{"compound": "Zr3ZnS", "space_group": "Cmcm", "method": "r2SCAN", "Zr–S nearest-neighbor distance [Å]": 2.47, "Zr–Zn nearest-neighbor distance [Å]": 2.76}